DFT results

Formula; Symmetry; Case; Theory; Remark; Result
BaOs2P2; I4/mmm; after r2SCAN structural relaxation; DFT-PBEsol; -; "ballistic conductance per unit area across the (001) plane 0.212 ×10¹⁵ S/m²; ballistic conductance per unit area across the (100) plane 0.373 ×10¹⁵ S/m²; ballistic conductance per unit area across the (110) plane 0.358 ×10¹⁵ S/m²; ballistic conductance per unit area across the (101) plane 0.362 ×10¹⁵ S/m²; ballistic conductance per unit area across the (111) plane 0.353 ×10¹⁵ S/m²"
LaPt; Cmcm; -; DFT-HSE06; not checked against measurements; "ballistic conductance per unit area across the (001) plane 0.764 ×10¹⁵ S/m²; ballistic conductance per unit area across the (100) plane 0.596 ×10¹⁵ S/m²; ballistic conductance per unit area across the (010) plane 0.515 ×10¹⁵ S/m²; ballistic conductance per unit area across the (110) plane 0.605 ×10¹⁵ S/m²; ballistic conductance per unit area across the (101) plane 0.714 ×10¹⁵ S/m²; ballistic conductance per unit area across the (011) plane 0.730 ×10¹⁵ S/m²"
Sr3Rh8B6; Fmmm; relaxed using the r2SCAN functional, a the shortest axis and c the longest; DFT-HSE06; -; ballistic conductance per unit area across the (111) plane 0.299 ×10¹⁵ S/m²
Y2Rh3Ge; R-3m; -; DFT-r2SCAN; not checked against measurements; "ballistic conductance per unit area across the (0001) plane 0.754 ×10¹⁵ S/m²; ballistic conductance per unit area across the (10-10) plane 0.438 ×10¹⁵ S/m²; ballistic conductance per unit area across the (11-20) plane 0.423 ×10¹⁵ S/m²; ballistic conductance per unit area across the (10-11) plane 0.496 ×10¹⁵ S/m²; ballistic conductance per area, mean over all planes 0.555 ×10¹⁵ S/m²"
LuNiGe3; Cmmm; r²SCAN geometry, c < a < b setting; DFT-PBEsol; -; ballistic conductance per unit area across the (111) plane 0.430 ×10¹⁵ S/m²
primitive tetragonal YRh4B4; -; after r2SCAN structural relaxation; DFT-PBEsol; -; "ballistic conductance per unit area across the (001) plane 0.416 ×10¹⁵ S/m²; ballistic conductance per unit area across the (100) plane 0.586 ×10¹⁵ S/m²; ballistic conductance per unit area across the (110) plane 0.555 ×10¹⁵ S/m²; ballistic conductance per unit area across the (101) plane 0.573 ×10¹⁵ S/m²; ballistic conductance per unit area across the (111) plane 0.565 ×10¹⁵ S/m²"
Hf5CuSb3; P6_3/mcm; after r2SCAN structural relaxation; DFT-PBEsol; -; "ballistic conductance per unit area across the (0001) plane 0.482 ×10¹⁵ S/m²; ballistic conductance per unit area across the (10-10) plane 0.229 ×10¹⁵ S/m²; ballistic conductance per unit area across the (11-20) plane 0.235 ×10¹⁵ S/m²; ballistic conductance per unit area across the (10-11) plane 0.413 ×10¹⁵ S/m²"
CaGa4; I4/mmm; after r2SCAN structural relaxation; DFT-PBEsol; -; "ballistic conductance per unit area across the (001) plane 0.214 ×10¹⁵ S/m²; ballistic conductance per unit area across the (100) plane 0.430 ×10¹⁵ S/m²; ballistic conductance per unit area across the (110) plane 0.416 ×10¹⁵ S/m²; ballistic conductance per unit area across the (101) plane 0.406 ×10¹⁵ S/m²; ballistic conductance per unit area across the (111) plane 0.404 ×10¹⁵ S/m²"
LiMg2Ga; Fm-3m; after r2SCAN structural relaxation; DFT-PBEsol; -; "ballistic conductance per unit area across the (001) plane 0.392 ×10¹⁵ S/m²; ballistic conductance per unit area across the (110) plane 0.393 ×10¹⁵ S/m²; ballistic conductance per unit area across the (111) plane 0.389 ×10¹⁵ S/m²"
ZrMoGe; Pnma; relaxed using the r2SCAN functional, b the shortest axis and c the longest; DFT-r2SCAN; -; "ballistic conductance per unit area across the (001) plane 0.349 ×10¹⁵ S/m²; ballistic conductance per unit area across the (100) plane 0.382 ×10¹⁵ S/m²; ballistic conductance per unit area across the (010) plane 0.286 ×10¹⁵ S/m²; ballistic conductance per unit area across the (110) plane 0.302 ×10¹⁵ S/m²; ballistic conductance per unit area across the (101) plane 0.362 ×10¹⁵ S/m²; ballistic conductance per unit area across the (011) plane 0.290 ×10¹⁵ S/m²"
α-Ti2Be17; -; after r2SCAN structural relaxation; DFT-PBEsol; -; "ballistic conductance per unit area across the (0001) plane 0.410 ×10¹⁵ S/m²; ballistic conductance per unit area across the (10-10) plane 0.434 ×10¹⁵ S/m²; ballistic conductance per unit area across the (11-20) plane 0.426 ×10¹⁵ S/m²; ballistic conductance per unit area across the (10-11) plane 0.425 ×10¹⁵ S/m²"
Li2BaMg2Ge2; R-3m; after r2SCAN structural relaxation; LAK; its Fermi surface is small, so slight doping could change this greatly; "ballistic conductance per unit area across the (0001) plane 0.0126 ×10¹⁵ S/m²; ballistic conductance per unit area across the (10-10) plane 0.0136 ×10¹⁵ S/m²; ballistic conductance per unit area across the (11-20) plane 0.0136 ×10¹⁵ S/m²; ballistic conductance per unit area across the (10-11) plane 0.0136 ×10¹⁵ S/m²"
TaFeP; Pnma; relaxed using the r2SCAN functional, b the shortest axis and c the longest; LAK; -; ballistic conductance per unit area across the (111) plane 0.212 ×10¹⁵ S/m²
Sc3MgRu2; P4/mmm; -; LAK; not checked against measurements; "ballistic conductance per unit area across the (001) plane 0.516 ×10¹⁵ S/m²; ballistic conductance per unit area across the (100) plane 0.522 ×10¹⁵ S/m²; ballistic conductance per unit area across the (110) plane 0.591 ×10¹⁵ S/m²; ballistic conductance per unit area across the (101) plane 0.560 ×10¹⁵ S/m²; ballistic conductance per unit area across the (111) plane 0.602 ×10¹⁵ S/m²; ballistic conductance per area, mean over all planes 0.589 ×10¹⁵ S/m²"
L12 Al3Lu; Pm-3m; -; RPBE; not checked against measurements; "ballistic conductance per unit area across the (001) plane 0.607 ×10¹⁵ S/m²; ballistic conductance per unit area across the (110) plane 0.604 ×10¹⁵ S/m²; ballistic conductance per unit area across the (111) plane 0.584 ×10¹⁵ S/m²; ballistic conductance per area, mean over all planes 0.601 ×10¹⁵ S/m²"
YNiSn; Pnma; relaxed using the r2SCAN functional, b the shortest axis and c the longest; DFT-HSE06; -; "ballistic conductance per unit area across the (001) plane 0.332 ×10¹⁵ S/m²; ballistic conductance per unit area across the (100) plane 0.390 ×10¹⁵ S/m²; ballistic conductance per unit area across the (010) plane 0.534 ×10¹⁵ S/m²; ballistic conductance per unit area across the (110) plane 0.494 ×10¹⁵ S/m²; ballistic conductance per unit area across the (101) plane 0.370 ×10¹⁵ S/m²; ballistic conductance per unit area across the (011) plane 0.501 ×10¹⁵ S/m²"
Heusler Ni2ZnGe; -; -; DFT-HSE06; not checked against measurements; "ballistic conductance per unit area across the (001) plane 1.05 ×10¹⁵ S/m²; ballistic conductance per unit area across the (110) plane 1.03 ×10¹⁵ S/m²; ballistic conductance per unit area across the (111) plane 1.05 ×10¹⁵ S/m²; ballistic conductance per area, mean over all planes 1.04 ×10¹⁵ S/m²"
A15 Mo3Sn; -; -; RPBE; not checked against measurements; "ballistic conductance per unit area across the (001) plane 0.755 ×10¹⁵ S/m²; ballistic conductance per unit area across the (110) plane 0.734 ×10¹⁵ S/m²; ballistic conductance per unit area across the (111) plane 0.734 ×10¹⁵ S/m²; ballistic conductance per area, mean over all planes 0.742 ×10¹⁵ S/m²"
ScPdSi; Pnma; relaxed using the r2SCAN functional, b the shortest axis and c the longest; LAK; -; ballistic conductance per unit area across the (111) plane 0.507 ×10¹⁵ S/m²
YMgZn; P-62m; after r2SCAN structural relaxation; DFT-HSE06; -; "ballistic conductance per unit area across the (0001) plane 0.620 ×10¹⁵ S/m²; ballistic conductance per unit area across the (10-10) plane 0.323 ×10¹⁵ S/m²; ballistic conductance per unit area across the (11-20) plane 0.324 ×10¹⁵ S/m²; ballistic conductance per unit area across the (10-11) plane 0.579 ×10¹⁵ S/m²"
L12 ScGa3; -; -; DFT-HSE06; not checked against measurements; "ballistic conductance per unit area across the (001) plane 0.811 ×10¹⁵ S/m²; ballistic conductance per unit area across the (110) plane 0.807 ×10¹⁵ S/m²; ballistic conductance per unit area across the (111) plane 0.789 ×10¹⁵ S/m²; ballistic conductance per area, mean over all planes 0.807 ×10¹⁵ S/m²"
SrAg; Pnma; structure optimized with r2SCAN, axes chosen so that a > c > b; DFT-HSE06; -; ballistic conductance per unit area across the (111) plane 0.361 ×10¹⁵ S/m²
B2 TiRu; Pm-3m; r2SCAN structure; r²SCAN with spin–orbit coupling; -; "ballistic conductance per unit area across the (001) plane 0.454 ×10¹⁵ S/m²; ballistic conductance per unit area across the (110) plane 0.447 ×10¹⁵ S/m²; ballistic conductance per unit area across the (111) plane 0.451 ×10¹⁵ S/m²"
MgAlSi; Pnma; -; r²SCAN with spin–orbit coupling; not checked against measurements; "ballistic conductance per unit area across the (001) plane 0.566 ×10¹⁵ S/m²; ballistic conductance per unit area across the (100) plane 0.274 ×10¹⁵ S/m²; ballistic conductance per unit area across the (010) plane 0.658 ×10¹⁵ S/m²; ballistic conductance per unit area across the (110) plane 0.580 ×10¹⁵ S/m²; ballistic conductance per unit area across the (101) plane 0.409 ×10¹⁵ S/m²; ballistic conductance per unit area across the (011) plane 0.622 ×10¹⁵ S/m²"
SrPdAs; P63/mmc; r2SCAN structure; LAK; -; "ballistic conductance per unit area across the (0001) plane 0.0756 ×10¹⁵ S/m²; ballistic conductance per unit area across the (10-10) plane 0.501 ×10¹⁵ S/m²; ballistic conductance per unit area across the (11-20) plane 0.517 ×10¹⁵ S/m²; ballistic conductance per unit area across the (10-11) plane 0.466 ×10¹⁵ S/m²"
ScRh3B; Pm-3m; r2SCAN structure; DFT-PBEsol; -; "ballistic conductance per unit area across the (001) plane 0.639 ×10¹⁵ S/m²; ballistic conductance per unit area across the (110) plane 0.597 ×10¹⁵ S/m²; ballistic conductance per unit area across the (111) plane 0.615 ×10¹⁵ S/m²"
D022 niobium trialuminide; -; after r2SCAN structural relaxation; DFT-HSE06; -; "ballistic conductance per unit area across the (001) plane 0.0720 ×10¹⁵ S/m²; ballistic conductance per unit area across the (100) plane 0.0758 ×10¹⁵ S/m²; ballistic conductance per unit area across the (110) plane 0.0751 ×10¹⁵ S/m²; ballistic conductance per unit area across the (101) plane 0.0794 ×10¹⁵ S/m²; ballistic conductance per unit area across the (111) plane 0.0779 ×10¹⁵ S/m²"
MgAu2Ga; P63/mmc; -; r²SCAN with spin–orbit coupling; not checked against measurements; "ballistic conductance per unit area across the (0001) plane 0.343 ×10¹⁵ S/m²; ballistic conductance per unit area across the (10-10) plane 0.584 ×10¹⁵ S/m²; ballistic conductance per unit area across the (11-20) plane 0.560 ×10¹⁵ S/m²; ballistic conductance per unit area across the (10-11) plane 0.556 ×10¹⁵ S/m²; ballistic conductance per area, mean over all planes 0.508 ×10¹⁵ S/m²"
MgCu2-type Al2Ca; -; after r2SCAN structural relaxation; DFT-HSE06; -; "ballistic conductance per unit area across the (001) plane 0.662 ×10¹⁵ S/m²; ballistic conductance per unit area across the (110) plane 0.658 ×10¹⁵ S/m²; ballistic conductance per unit area across the (111) plane 0.611 ×10¹⁵ S/m²"
sodium thallide (NaTl); Cmcm; crystal structure from r²SCAN, lattice constants ordered c < b < a; r²SCAN with spin–orbit coupling; -; ballistic conductance per unit area across the (111) plane 0.297 ×10¹⁵ S/m²
Y2Ni2In; Cmmm; r2SCAN structure, axes c < a < b; r²SCAN with spin–orbit coupling; -; ballistic conductance per unit area across the (111) plane 0.619 ×10¹⁵ S/m²
TiNi2Cu; Pmmn; with lattice parameters ordered a < b; RPBE; not checked against measurements; "ballistic conductance per unit area across the (111) plane 0.626 ×10¹⁵ S/m²; ballistic conductance per area, mean over all planes 0.630 ×10¹⁵ S/m²"